a-InGaZnO4 (low density, 5.53 g/cc), In atom (neighbours O at 2.03, 2.14, 2.18 and 2.25 Å; nearest metal Zn at 2.96 Å; 1.88 Å from the defect) with the most spin in its sphere at an O vacancy (charge +1; the missing O was bonded to 2 In and 2 Zn; nearest metals In at 1.9 Å, In at 2.2 Å, Zn at 2.4 Å, Zn at 3.1 Å and Zn at 3.6 Å) by LAK on r²SCAN geometries (remark: a learned potential made the glass; this form is never the stable one in HSE06) => site-projected s spin magnetisation (PAW sphere) 0.090 electrons, α minus β p-electron population in the atom's PAW sphere 0.076 electrons, d-orbital spin population in the atom's PAW sphere 0.005 electrons
trisilylamine adsorbed on dried amorphous SiO2, with strained, exposed Si and 1.4 free OH per nm², coverage 0.69 per nm², reacted: split into Si2NH6 (on Si) and SiH3 (on O), 1 Si-N bond opened by HSE06-D3//r²SCAN+rVV10 (remark: the same calculation in r2SCAN+rVV10 missed its lab check; one small patch, and a learned potential made the glass; the surface is metastable, as it has a lower form; other products may be lower) => adsorption energy with surface reaction, referenced to the gas-phase molecule (exothermic negative) -2.67 eV
diamond cubic Si, C-In pair (C_Si–In_Si), most stable geometry for each charge state by DD-r²SCAN => (-/0) level relative to the valence band maximum 0.10 eV, dε(0/-1)/dP, referenced to the VBM -3 meV/GPa, pressure coefficient of the (0/-1) transition level relative to the conduction band, as depth below the CBM -14 meV/GPa
atomic O adsorbed on Ni/Si-terminated NiSi(111) precovered with 10.4 O per nm², A = 1.16 nm² by RPBE//rev-vdW-DF2 (remark: the same calculation in rev-vdW-DF2 missed its lab check on clean surfaces; the surface itself rearranges; the layer rearranges into a lower form than its reference; the layer has a lower arrangement that the search missed; the search may have missed a lower arrangement of the layer; may include a further rebuilding of the surface) => energy of formation from H2O(g) and H2(g) -1.14 eV, shift in adsorption energy vs. the clean surface (positive if weaker) -0.23 eV
TiN(100) (clean surface), inhibitor layer of chlorotrimethylsilane (bound by SiMe3Cl → SiC3H9* + Cl*), supercell area of 1.78 nm² by rev-vdW-DF2//r²SCAN+rVV10 (remark: r2SCAN+rVV10 missed its lab check on layers' densities and losses; its electronic state is in doubt) => incremental reaction energy per molecule from 0 to 0.6 molecules per nm² -0.68 eV, incremental reaction energy per molecule from 0.6 to 1.1 molecules per nm² -0.62 eV, incremental reaction energy per molecule from 1.1 to 1.7 molecules per nm² -0.46 eV, incremental reaction energy per molecule from 1.7 to 2.2 molecules per nm² -0.24 eV, incremental reaction energy per molecule from 2.2 to 2.8 molecules per nm² 1.95 eV
α-Al2O3, O self-interstitial, charge +2, spin 1, about C1 symmetry, nucleus: O with 4 Al at 1.87 to 2.03 Å, 2.29 Å from the atom with the most spin by HSE06 (remark: a lower, rearranged state exists; the ground state is unsure) => net p-electron spin within the atom's projector augmented-wave sphere 0.067 electrons
Ru (P63/mmc), (0001)[1-100] shear with a fixed superimposed hydrostatic pressure of 8 GPa, other stresses relaxed to their hydrostatic values, stress and strain in excess of the hydrostatic preload by PBEsol (remark: not checked against measurements) => theoretical shear strength at the first true-stress peak 19.9 GPa, engineering shear strain at peak shear stress 12.2 %
adsorption structure of NO on bare, non-hydroxylated m-ZrO2(-111), non-dissociative adsorption, θ = 0.75 nm⁻² by r²SCAN+rVV10 => adsorbate net charge from Bader analysis -0.02 e, vacuum-level change caused by the adsorbate -0.15 eV, absolute Hirshfeld spin moment of the adsorbate 0.92 Bohr magnetons
amorphous In-Ga-Zn-O (In:Ga:Zn = 2:1:2), 13 O atoms (those within 4 Å of the defect) at an O vacancy holding one H (charge +1; as H on metal; the missing O was bonded to 1 In, 1 Ga and 2 Zn; nearest metals Zn at 2.0 Å, Zn at 2.0 Å, Ga at 2.2 Å, In at 2.9 Å and Zn at 3.1 Å) by r²SCAN (remark: not checked against measurements; a learned potential made the glass; includes a lasting rearrangement of the glass; without the cell's charged background, about 0.2 eV higher per unit of positive charge) => mean initial-state chemical shift in O 1s binding energy with respect to the same sites in the defect-free host 0.17 eV
Ca-doped m-Hf0.5Zr0.5O2 (P21/c), 3.12 cat% Ca, with 1.56% compensating O vacancies, epitaxial constraint: polar phase (111), biaxial strain +3%, orientation of lowest energy for this phase, 1 SQS, Zr16Hf15CaO63 by PBEsol (remark: not checked against measurements) => smallest of the three pseudocubic lattice parameters 4.979 angstrom, intermediate pseudocubic lattice constant 5.146 angstrom, maximum pseudocubic lattice parameter 5.344 angstrom
amorphous In-Ga-Zn-O (In:Ga:Zn = 2:2:1), O atom (bonded to 1 In, 1 Ga and 1 Zn; 3.88 Å from the defect) at interstitial H (charge +1; as a hydroxyl; nearest metals In at 2.5 Å, In at 2.7 Å, In at 2.7 Å, In at 2.7 Å and Zn at 2.7 Å) by r²SCAN (remark: such values missed their lab check; a learned potential made the glass; includes a lasting rearrangement of the glass) => ¹⁷O QCC (C_Q) 4.54 MHz, ηQ 0.30
surface step Rh(C2H5)(CO)2* + H* → Rh(CO)2* + C2H6* on the (111) face of rhodium by harmonic transition-state theory on r²SCAN+rVV10//rev-vdW-DF2 (remark: the same calculation in rev-vdW-DF2 missed its lab check on barriers; the slab's lower magnetic state isn't used) => log10 k_fwd (s⁻¹ per site, unit coverages) at 200 °C -0.1, log10 k_fwd (s⁻¹ per site, unit coverages) at 300 °C 2.5, log10 k_fwd (s⁻¹ per site, unit coverages) at 400 °C 4.4, log10 of the backward rate constant in site⁻¹ s⁻¹ at 300 °C and unit coverages 3.5
cubic Y2O3 (Ia-3), P-on-O substitution by r²SCAN => Bader charge of the P atom in charge state +5 2.29 e, Bader charge of the P atom in charge state +1 -0.60 e, Bader charge of the P atom in charge state -1 -1.75 e
wurtzite GaN (P63mc), Ti-on-Ga substitution, q = +1, w/o free-carrier scattering, directional avg. by HSE06 (partly with r²SCAN force constants) + T-matrix and Boltzmann transport (remark: the same calculation in r2SCAN missed its lab check on dopants that give free carriers; the defect's scattering is probably a little low; from a small supercell, whose images affect the defect strongly) => number density of defects degrading the 300 K lattice thermal conductivity by 10% 3e+19 cm⁻³, number density of defects degrading the 300 K lattice thermal conductivity by 50% 5.2e+20 cm⁻³
reaction GeCl3(NH2)(g) + e⁻ → GeCl2(NH2)⁺(g) + Cl(g) + 2e⁻ by CCSD(T)//ωB97X-D3(BJ) (remark: not checked against measurements) => thermochemical threshold at 0 K 11.53 eV
O out-diffusion at the Cu(100) surface, oxygen at 1.7 atoms/nm², resurfacing from the most favorable site at most 2.15 Å deep to the most favorable surface site by BEEF-vdW + harmonic transition-state theory on rescaled rev-vdW-DF2 geometries and vibrations => common logarithm of the first-order rate constant (s⁻¹) at 200 °C 12.8, common logarithm of the first-order rate constant (s⁻¹) at 300 °C 12.8, common logarithm of the first-order rate constant (s⁻¹) at 400 °C 12.8
gas-phase reaction Si(CH3)3(OCH3) + cyclo[NHSiH2NHSiH2] → Si(CH3)3(NHSiH2NHSiH2OCH3), second reactant: a molecular model of a silazane ring of two Si; surface modeled: silicon nitride by ωB97M-V//ωB97X-D3(BJ) (remark: not checked against measurements; a structure keeps a stray imaginary mode) => activation enthalpy at 298 K relative to the separated reactants on the singlet surface 44.4 kJ/mol
Cl-covered Mo(110) at a coverage of 1.2 Cl atoms/nm², starting from the clean surface, reaction Cl(g) → Cl(surface), cell area 0.84 nm² by r²SCAN+rVV10 (remark: this method missed its lab check) => avg. reaction energy, zero to current coverage -4.58 eV
TiN(111)/orthorhombic Hf0.5Zr0.5O2/TiN(111) stack with 5.6 additional O atoms per nm², Hf atom (bonded to 7 O at 2.05 to 2.82 Å; 3.0 Å into the orthorhombic Hf0.5Zr0.5O2 from the electrode's outer plane that the polarization points towards) in a stack by r²SCAN (remark: one small model of the interface; the oxide has a head-to-head domain wall) => Bader atomic charge QB(Hf) in the electronic ground state 2.52 e, increase in electron population on the core-hole atom from states within about 1 eV of the Fermi energy 0.67
H/Si(110) surface, H-covered everywhere but the reaction site, reaction SiH2Cl2(g) → SiHCl2* + H* (dissociative adsorption) at two bonded surface atoms (bare Ge and bare Ge), surface supercell of 1.25 nm² by HSE06-D3(BJ)//r²SCAN+rVV10 (remark: r2SCAN+rVV10 missed its lab check on barriers) => barrier height referenced to the adsorbed state 0.69 eV, apparent barrier referenced to separated reactants 0.14 eV, Ea,rev 2.15 eV, overall activation energy, largest rise from any state to a later one 0.69 eV
hydroxylated HfO2 (monoclinic) (-111), 2.3 terminal + 2.3 bridging OH/nm^2, reaction O-Hf(NMe2)3* → O-HfH(NMe2)2* + MeN=CH2 (β-hydride elimination; following O-H* + Hf(NMe2)4 → O-Hf(NMe2)3* + HNMe2; the grafted Hf is bonded to two O of the surface), surface supercell of 1.31 nm² by r²SCAN+rVV10 (remark: the saddle may be that of another motion) => ZPVE correction to the activation barrier -0.12 eV
reaction HI* → H* + I* on Al-terminated θ-CuAl2(001) precovered with 10.9 F per nm², A = 1.46 nm² by optB88-vdW//rev-vdW-DF2 (remark: not checked against measurements; the surface itself rearranges; the layer rearranges into a lower form than its reference; the layer has a lower arrangement that the search missed; the search may have missed a lower arrangement of the layer; may include a further rebuilding of the surface) => ΔrE for separately adsorbed species -2.14 eV
F dopant at the O site of amorphous Ga-Zn-O with cation ratio Ga:Zn = 1:5, charge -1, as a fluoride ion, with two electrons trapped near it, with F bonded to Ga at 1.99 Å, Zn at 2.04 Å by r²SCAN (remark: a learned potential made the glass; the ion has left its site, so it's more like an interstitial near a neutral vacancy) => highest harmonic vibrational frequency of the defect atoms (host fixed) 355 1/cm, Bader charge of that F -0.80 e
an O vacancy near the interface of amorphous Al2O3 on amorphous InGaZnO4, 5.1 Å into the amorphous InGaZnO4 from interface 1, at a site bonded to 2 Ga + 2 Zn by HISS (remark: one site in one model; one charge is only metastable; includes a wider rearrangement of the stack; not converged with the cell's size; a lower structure may be missing; the same calculation in HSE06 missed its lab check) => (+2/+1) charge transition level above the VBM of amorphous InGaZnO4 4.81 eV